| crystal | space group | case | functional | remark | result |
|---|---|---|---|---|---|
| La4Si2O7S3 | I41/amd | S on Si's site, in the growth that favours it most | r2SCAN with HSE06 band edges | further charges may be stable | defect formation energy at mid-gap 2.70 eV |
| Au3NbTe4 | P-43m | Co on Nb's site | HSE06 | - | (0/1-) thermodynamic transition level above the valence band edge 0.18 eV; (0/1-) thermodynamic transition level below the conduction band edge 1.39 eV; (1-/3-) thermodynamic transition level above the valence band edge 0.61 eV; (1-/3-) thermodynamic transition level below the conduction band edge 0.97 eV |
| celestine (strontium sulfate) | Pnma, No. 62 | (100) face, O termination above Sr, from the bulk band edges | r2SCAN | - | ionization potential 6.3 eV |
| Li2PdO2 | Immm, No. 71 | vacancy on the lithium sublattice, Δμ at the growth limit of lowest defect ΔH_f | r2SCAN with HSE06 band edges | further charges may be stable | E_f(q = 0, E_F = E_VBM) 1.35 eV; E_f(q = -1, E_F = E_VBM) 2.17 eV |
| cubic dicalcium germanide | - | interstitial lithium, Δμ at the growth limit of lowest defect ΔH_f | r2SCAN with HSE06 band edges | - | defect formation energy at mid-gap -0.32 eV |
| In2TeO6 (indium tellurate) | P321, No. 150 | indium-on-tellurium antisite, Wyckoff position 1a (0, 0, 0) | DD-RSH-CAM | - | (2+/0) thermodynamic transition level above the valence band edge 1.77 eV; (2+/0) thermodynamic transition level below the conduction band edge 2.66 eV; (0/2-) thermodynamic transition level above the valence band edge 2.32 eV; (0/2-) thermodynamic transition level below the conduction band edge 2.11 eV; (2-/3-) thermodynamic transition level above the valence band edge 3.66 eV; (2-/3-) thermodynamic transition level below the conduction band edge 0.77 eV |
| SrMnSbF | P4/nmm | (110) surface, ending in half a plane of MnF over SrSb, from the bulk band edges | HSE06 | - | ionization potential 4.0 eV |
| Ag2HfF6 | P-62m, No. 189 | tantalum-on-hafnium substitution | r2SCAN with HSE06 band edges | further charges may be stable | ZPL energy for hole capture by the 0 charge state 3.60 eV; Franck-Condon shift d_FC for capture of a hole by a center of charge 0 1.27 eV; average phonon energy for hole capture in charge state 0 47 meV; lower bound on the Huang–Rhys factor S for hole capture in charge state 0 27.3; classical hole capture barrier (q = 0) 1.06 eV; PL peak position for radiative hole capture by the 0 charge state 2.33 eV |